{"formula": "LaLiSTe", "sg": "R-3m, No. 166", "case": "biaxial ε∥ = +0.75%, (10-10) plane", "xc": "PBEsol", "calculated bandgap energy [eV]": 2.05}
{"formula": "In2Ga2P3As", "sg": "P3m1, No. 156", "xc": "HSE03", "calculated bandgap energy [eV]": 1.03}